Calculated properties

Crystal; Case; Functional; Al-F distance (bond that the reaction forms) [Å]; Al-F Mayer bond order (bond that the reaction forms)
reactant adduct in the vapor-phase ligand-exchange step WOF₄ + AlH₃ → WH(O)F₃ + AlH₂F; singlet; ωB97X-D3(BJ); 3.38; 0.00